- CuHg₄ (I4/mmm, no. 139): BEEF-vdW (remark: doubtful: it relaxed to a cell whose proportions differ from the given one's by over 8%) formation energy 0.24 eV atom⁻¹